{"formula": "monoclinic HfO2", "sg": "P21/c", "case": "Ca on Hf's site next to N on O's site, charge 0, spin 1/2, on the O site with 3 Hf at a mean 2.08 Å, about C1 symmetry, nucleus: Hf with 6 O at 2.05 to 2.25 Å and 1 N at 2.40 Å, 2.4 Å from the atom with the most spin", "xc": "PBEsol on HSE06 geometries", "remark": "the isotropic part lacks core polarization", "isotropic hyperfine coupling constant of ¹⁷⁷Hf [MHz]": -9.04, "dipolar ¹⁷⁷Hf hyperfine coupling constant T (A∥ = a_iso + 2T) [MHz]": 1.52}
{"formula": "amorphous SiOCN with 11 at.% H (Si40O40N18C10H14 model)", "case": "reaction Si-N + H2S → Si-SH + H-N of one molecule with one Si-N bond, cleavage of one typical 1.81 Å bond between the attacked Si (bonded to 2 O, 2 N) and N (bonded to 3 Si, at 106° and 127° to the cleaved bond)", "xc": "PBE0-D3(BJ) on r2SCAN+rVV10 geometries", "remark": "not checked against measurements; the glass is a bond-switching model", "relative energy ΔE of the reactant complex (free gas + empty glass = 0) [eV]": -0.45}
{"formula": "wurtzite GaN with Be on 4.17% of the cation sites and Si on 4.17% of the cation sites", "case": "stress-free, one quasi-random Ga44Be2Si2N48 cell, lowest unconstrained path found for polarization reversal in 48 formula units", "xc": "DFT (LDA)", "remark": "not checked against measurements", "energy barrier for polarization reversal [meV per formula unit]": 118.7}
{"formula": "the reaction Ta(CH3)(NH)Cl* → Ta(NH)Cl* + CH3* on N-terminated ε-TaN(10-11)", "xc": "rev-vdW-DF2", "remark": "this method puts whole depositions too far uphill", "surface reaction energy ΔE, each adsorbate in its own cell [eV]": 0.26}
{"formula": "H2O2 adsorbed on bare Pt(111)", "case": "coverage 0.94 per nm², intact", "xc": "r2SCAN+rVV10", "remark": "at best metastable, as a reacted form is lower in r2SCAN+rVV10", "surface deformation energy [eV]": 0.02, "E(adsorbate in adsorbed geometry) − E(relaxed free adsorbate) [eV]": 0.02, "interaction energy of the strained adsorbate and surface in the distortion/interaction analysis [eV]": -0.67, "ΔEc,nl on adsorption (nonlocal dispersion term) [eV]": -0.21, "adsorption ΔZPE [eV]": 0.02, "highest harmonic wavenumber of the adsorbate [cm-1]": 3621}
{"formula": "adsorbate-free Co(0001)", "case": "surface Co atom (bonded to H and 9 Co; level with the adsorbate-free surface's top heavy atom; one of 4 alike) beside the adsorbed product of the step H2 → H* + H* (H2 dissociates at a bond to H), coverage 1.19 × 10¹⁴ cm⁻²", "xc": "PBEsol ΔSCF on r2SCAN+rVV10 geometries", "remark": "its calibration, in a metal, may not carry over; the product may have lower forms; about the mean of a spin-split line", "Co 2p3/2 core-level binding energy (CLBE, Fermi-level reference, aligned to one measured peak) [eV]": 778.18}
{"formula": "a single Nb adatom at an A step (with a square microfacet) of Al(111)", "xc": "transition-state theory on r2SCAN+rVV10", "remark": "this method missed its lab check on barriers; the adatom is metastable, as it's lower once it enters or rearranges the surface; functionals disagree on its spin; the prefactor is assumed, and may be tenfold off; only a scale, as the barrier is under 3 kT", "push-out rate per path for descending the step at 25 °C [s⁻¹]": 1.4e+12, "push-out rate per path for descending the step at 100 °C [s⁻¹]": 1.5e+12, "push-out rate per path for descending the step at 250 °C [s⁻¹]": 1.7e+12, "push-out rate per path for descending the step at 400 °C [s⁻¹]": 1.9e+12}
{"formula": "CH2CHCO* + O* → CHCHCO* + OH* on Ni(111)", "xc": "RPBE//rev-vdW-DF2", "activation barrier with respect to the separately adsorbed reactants [eV]": 1.20}
{"formula": "reaction AlH3(N(CH3)3)* → AlH3* + N(CH3)3* on Al/Ni-terminated NiAl(110) precovered with 1.2 iPr-dad per nm²", "case": "1.64 nm² cell, iPr-dad: 1,4-diisopropyl-1,4-diazabutadiene", "xc": "harmonic transition-state theory on r2SCAN+rVV10//rev-vdW-DF2", "remark": "the same calculation in rev-vdW-DF2 missed its lab check on clean surfaces' barriers; the barrier may be too high, as the path starts above the reactants' lowest state; may be too fast, as any rise to the separated fragments isn't counted", "lg(k_fwd/s⁻¹) at 200 °C": 4.4, "lg(k_fwd/s⁻¹) at 300 °C": 6.1, "lg(k_fwd/s⁻¹) at 400 °C": 7.4, "log₁₀ of the reaction probability per gas-surface collision at 300 °C, without blocking by the layer": 0.0}
{"formula": "near-interface C_O with added H in a-SiO2/a-InGaZnO4 (model 2)", "case": "1.7 Å from interface 1 on the amorphous SiO2 side", "xc": "hybrid DFT (HSE06)", "remark": "one site in one model; a metastable level; the passivant doesn't stay bonded at the defect; includes a wider rearrangement of the stack; an unsure charge correction; this method missed its lab check", "(+4/+3) charge transition level above the VBM of amorphous InGaZnO4 [eV]": 2.02}
{"formula": "diffusion of the pair of substitutional Cl and a vacancy on Al sites in bulk Al3Sc", "xc": "DFT-PBEsol", "remark": "the same calculation in r2SCAN missed its lab check", "activation energy for migration [eV]": 1.51}
{"formula": "Sb substituting for Si at the B20 CoSi(001)/N-terminated TiN(111) coincidence interface", "case": "lowest-energy site, one solute atom per 1.15 nm², 6:15 surface unit cell match, twist angle 0°, TiN strain 1.5% and -2.4%", "xc": "DFT (r2SCAN)", "remark": "an idealized interface, with no sites tried inside the TiN; r2SCAN probably overstates its magnetism; may not be fully relaxed; the host has moments that may be an artifact; the interface was relaxed in a higher electronic state", "solute-to-nearest-N distance for the Sb solute [Å]": 2.15, "solute-to-nearest-Co distance for the Sb solute [Å]": 2.43, "solute-to-nearest-Si distance for the Sb solute [Å]": 2.77, "atoms-in-molecules (AIM) charge of the Sb solute atom [e]": 0.65, "antimony solute atomic volume from Voronoi analysis [Å³]": 13.2}
{"formula": "aqueous-phase gallium–phosphorus bond oxidation of Ga(OH)2(H2O)-PH2 (a model cluster for GaP) with H2O2 as the oxidizing agent and H3O⁺ present", "case": "3 extra explicit H2O, preassociated etchant at 1 mol/L, multistep oxidation", "xc": "LC-ωPBE-D3(BJ)/SMD//B3LYP-D4", "remark": "this method missed its lab check; the metal has fewer neighbors than in many solids, so may react far more easily than its film; the metal may hold too few waters; ωB97M-V's barriers on metals are below measured ones", "log₁₀(k_TST/s⁻¹) per bond (25 °C, [preassociated etchant] = 1 M)": -7.7}
{"formula": "sapphire (Al2O3)", "case": "fluorine-zinc pair (F_O–Zn_Al), charge +1, spin 1/2, about C1 symmetry, nucleus: Zn with 4 O at 1.88 to 2.17 Å, part of the defect, 2.4 Å from the atom with the most spin", "xc": "hybrid DFT (HSE06)", "⁶⁷Zn electric quadrupole coupling e²qQ/h [MHz]": 37.3, "EFG asymmetry parameter η": 0.21, "net spin within the atom's Voronoi cell [electrons]": 0.022, "integrated s spin density inside the atomic PAW sphere [electrons]": -0.005, "spin-up minus spin-down p occupation in the atom's PAW sphere [electrons]": -0.006, "integrated d spin density inside the atomic PAW sphere [electrons]": 0.033}
{"formula": "vapor-phase ligand metathesis of SiCl3CH3 with Al(CH3)3 giving SiCl2(CH3)2 and Al(CH3)2Cl", "xc": "CCSD(T)//ωB97X-D3(BJ)", "remark": "not checked against measurements", "enthalpy of activation at 298 K (singlet pathway, from separated reactants) [kJ/mol]": 83.3}
{"formula": "a-InGaZnO4 at a low density of 5.53 g/cm³", "case": "Ga atom (bonded to 4 O; 3.66 Å from the defect) (the lower in coupling of 2 such) at an O vacancy with one H 4.3 Å away (charge +1; as H on metal; the missing O was bonded to 3 Ga and 1 Zn; the metals nearest to the vacant site are Ga at 2.1 Å, Zn at 2.2 Å, Ga at 2.4 Å, Ga at 2.5 Å and Ga at 3.1 Å)", "xc": "LAK on r2SCAN geometries", "remark": "such values missed their lab check; a learned potential made the glass; the structure isn't a minimum in HSE06", "C_Q(⁷¹Ga) [MHz]": -27.2}
{"formula": "bare zinc-blende ZnS(110)", "case": "Mo atom (bonded to 2 O and 2 Cl, and to S of the surface) of intact adsorbed MoO2Cl2, coverage 0.82 × 10¹⁴ cm⁻²", "xc": "r2SCAN ΔSCF on r2SCAN+rVV10 geometries", "remark": "not checked against measurements; less sure for a transition metal in a compound", "Mo 3d5/2 initial-state CLS (vs. Mo bonded to 2 O and 2 Cl in gas-phase MoO2Cl2) [eV]": 0.66}
{"formula": "polar orthorhombic (Pca21) HfO2 with Al on 6.25% of the cation sites and W on 3.12% of the cation sites", "case": "stress-free, one quasi-random Hf29Al2WO64 cell, single domain, axis 1 the long one and 3 along the polarization as counted from fluorite", "xc": "DFT (r2SCAN)", "remark": "not checked against measurements", "clamped-film piezoelectric coefficient d33,f along c [pm/V]": -5.90}
{"formula": "the aqueous oxidation of the Si-H bond of Si-H at a corner of a ten-atom cage cut from silicon and capped with H, as on a (111) face (a cluster model of silicon) by H2O2 with HF", "case": "3 further explicit waters, etchant at 1 mol/L, its parts already together, one-step oxidation", "xc": "LC-ωPBE-D3(BJ)/SMD//B3LYP-D4", "remark": "this method missed its lab check; the change with temperature is unreliable", "log₁₀(k_TST/s⁻¹) per bond (80 °C, [preassociated etchant] = 1 M)": -13.3}
{"formula": "4H-SiC", "case": "fluorine-silicon pair (F_C–Si_C), most stable configuration of each charge state", "xc": "DD-r2SCAN", "remark": "not checked against measurements", "charge-state +1 relaxation volume, Fermi level pinned to the valence band edge [Å³]": 18.4, "relaxation volume of the defect with charge +1, electron chemical potential at the CBM [Å³]": 18.9, "linear strain dependence of the formation energy under in-plane biaxial tension on (001), defect charge +1, Fermi level pinned at the valence band edge [meV/%]": -454, "dE_f/dε for uniaxial stress ∥ [100] (ε > 0 in tension, q = +1, EF = E_VBM, min. over orientations) [meV/%]": -286, "formation energy change per unit tensile strain under [100] uniaxial stress, highest value over orientations, q = +1, EF at the valence band maximum [meV/%]": -4}
{"formula": "bare Ta(110)", "case": "O atom (bonded to H and C, and to 2 Ta of the surface) of intact adsorbed HCOOH, coverage 0.81 per nm²", "xc": "r2SCAN ΔSCF on r2SCAN+rVV10 geometries", "remark": "not checked against measurements", "O 1s BE shift (adsorbate-free surface WF added, ref. O bound to H and C in HCOOH gas) [eV]": -1.64, "initial-state part of the O 1s shift (relative to O bonded to H and C in gaseous HCOOH, after adding the adsorbate-free surface's work function) [eV]": 2.17, "final-state (screening) part of the O 1s shift (relative to O bonded to H and C in gaseous HCOOH, after adding the adsorbate-free surface's work function) [eV]": -3.81}
{"formula": "cyclo[C(CH3)CCCHCH(O)]_ad + O_ad → cyclo[C(CH2)CCCHCH(O)]_ad + OH_ad on the (100) surface of Ir", "xc": "RPBE//rev-vdW-DF2", "remark": "not checked against measurements", "surface reaction energy ΔE, each adsorbate in its own cell [eV]": -0.02}
{"formula": "non-crystalline In-Zn oxide of metal composition In:Zn = 2:1", "case": "Zn atom (bonded to 4 O; 3.71 Å from the defect) at an O vacancy (charge +2; the missing O was bonded to 3 In and 1 Zn; nearest metals In at 2.3 Å, Zn at 2.4 Å, In at 2.7 Å, In at 2.8 Å and In at 3.0 Å)", "xc": "DFT (r2SCAN)", "remark": "such values missed their lab check; a learned potential made the glass; includes a lasting rearrangement of the glass", "⁶⁷Zn quadrupole coupling constant (C_Q) [MHz]": 20.6, "EFG asymmetry parameter η": 0.45}
{"formula": "otherwise H-covered Si(001)-2×1", "case": "reaction SiCl3* + H* → SiCl2* + HCl(g) (elimination from an adsorbed fragment; the group's Cl leaves with the other site's H) at neighbouring atoms of two dimers in one row (Si-SiCl3 and Si-H), 2.36 nm² cell", "xc": "RPBE//r2SCAN+rVV10", "remark": "not checked against measurements; a lower path may exist; the path ends above the lowest product, and the step's own rise may be far lower; the path's product lies well above the lowest", "overall reaction barrier, maximum energy rise from any state to a subsequent state, including product desorption [eV]": 3.08}
{"formula": "rutile GeO2", "sg": "P42/mnm", "case": "Zn on Ge's site, net spin 3 μB at charge +1 and 2 μB at charge 0", "xc": "HISS", "remark": "this method missed its lab check", "(1+/0) thermodynamic transition level above the valence band edge [eV]": 0.33, "donor ionization energy (1+/0) [eV]": 4.71}
{"formula": "lanthanum-doped Hf0.5Zr0.5O2 in the polar Pca2_1 phase, La on 12.5% of cation sites with compensating V_O on 3.12% of O sites", "case": "0% biaxial strain relative to the polar phase's (111) plane, lowest-energy orientation for this phase, one Hf14Zr14La4O62 SQS cell", "xc": "HSE06 on r2SCAN+rVV10 geometries", "remark": "not checked against measurements", "ΔE_HOMO relative to the polar Pca2_1 film, aligned at the anions [eV]": 0.00, "anion-aligned conduction band edge, with the polar Pca21 film's conduction band edge as zero [eV]": 0.00}
{"formula": "a-SiO2 with 4.1 surface OH sites per nm²", "case": "band of the symmetric Si-Cl stretch of Cl bonded to Si (one mode per cell) at the reacting site after the step O-H* + SiCl4 → O-SiCl3* + HCl, 1.5 nm² surface cell", "xc": "r2SCAN+rVV10", "remark": "one small patch, and a learned potential made the glass; the product may have lower forms", "d_avg of the bonds involved in the stretching mode [Å]": 2.029, "Cartesian force constant of the bonded pair projected onto the bond axis [eV/Å²]": 15.6}
{"formula": "bare germanium (001) surface with a 2×1 reconstruction", "case": "band of the symmetric Ge-H stretch of GeH3 bonded to Ge (one mode per cell) at the reacting site after the step GeH4(g) → GeH3* + H* (at the two atoms of one dimer (bare Ge and bare Ge)), 2.6 nm² surface cell", "xc": "rev-vdW-DF2", "remark": "the product may have lower forms", "vibrational frequency in the harmonic approximation [cm-1]": 2024}
{"formula": "amorphous Si2N2O with 1.7 NH2, 3.4 OH and 3.4 NH per nm²", "case": "etch step (*NH)2(*O)SiF + HF(g) → (*NH)(*O)SiF2 + *NH2 (HF breaking the Si-N back bond, with a neighbouring group of the surface as the proton's relay), at a site where one Si atom starts bonded to F at 1.59, O at 1.64, N at 1.69, N at 1.71 Å, 1.18 nm² cell", "xc": "ωB97M-V//r2SCAN+rVV10", "remark": "r2SCAN+rVV10 missed its lab check on barriers; its edge-sharing tetrahedra may be unusually reactive; one patch of a glass that a learned potential made; one site of one small amorphous model; the surface is metastable, as it has a lower form", "reaction barrier with respect to the adsorbed reactant [eV]": 1.30, "ΔETS (relative to the separated reactants) [eV]": 0.50, "activation barrier in the reverse direction [eV]": 1.79, "overall barrier (largest rise from any state to a later one) [eV]": 1.30}
{"formula": "the reaction Nb(CH3)3Cl2* → Nb(CH3)3Cl* + Cl* on Si-terminated NbSi2(10-12) precovered with 5.2 I per nm²", "case": "1.53 nm² cell", "xc": "optB88-vdW//rev-vdW-DF2", "remark": "the same calculation in rev-vdW-DF2 missed its lab check on clean surfaces' barriers; the surface itself rearranges; the layer rearranges into a higher form than its reference, and a lower one may exist", "ETS − EIS, with the adsorbed reactant as initial state [eV]": 2.12, "apparent activation energy relative to the gas-phase reactant [eV]": 1.30}
{"formula": "MoP", "sg": "P-6m2", "case": "free-standing 1.13 nm thick (11-20) film, 7 atomic layers, with 5.6 N atoms/nm² adsorbed in an ordered layer on the top face, 300 K, current along [1-100]", "xc": "PBEsol on rescaled r2SCAN geometries", "remark": "not checked against measurements; functionals differ widely on its moments", "ballistic conductance normalised to width [G₀/nm]": 4.42, "area-normalized ballistic conductance [×10¹⁵ S/m²]": 0.304, "ballistic conductance per unit area normalised by its bulk value": 0.491, "fraction of bulk conductivity at the same constant scattering time": 0.154}
{"formula": "non-crystalline In-Zn oxide of metal composition In:Zn = 1:1", "case": "O atom (of those within 4 Å) whose 1s level changes most at an O vacancy holding one H (charge -1; with two electrons trapped on metals)", "xc": "r2SCAN ΔSCF", "remark": "not checked against measurements; a learned potential made the glass; most sites may ionize in a larger cell; some sites aren't minima in HSE06; most sites are probably less stable than at charge +1", "dispersion (1 s.d.) of oxygen 1s core-level shifts among 18 sites [eV]": 0.43}